DFT results

crystal  case  functional  remark  min. Cu-Cu bond distance [Å]  longest Cu-Cu bond distance [Å]  substrate–adsorbate bond distance d(Cu–Br) [Å]
clean (111) surface of copper  surface Cu atom (bonded to 9 Cu, and to Br of the adsorbate; level with the adsorbate-free surface's top heavy atom; one of 3 alike) beside reacted HBr (split into Br (on Cu) and H (on Cu)), areal coverage of 1.14 per square nanometer  r2SCAN+rVV10  other products may be lower  2.49  2.59  2.49